We ran hybrid DFT (HSE06) on substitutional Tc on the Ga site in monoclinic InGaZnO4 (indium gallium zinc oxide) (P2/m, #10) (Ga and Zn ordered in rows, charge +3, spin 1/2, about Cs symmetry, nucleus: In with 6 O at 2.11 to 2.37 Å, 3.7 Å from the atom with the most spin, mean of 2 alike) and found that its net spin on the atom (in its Voronoi cell) is 0.001 electrons.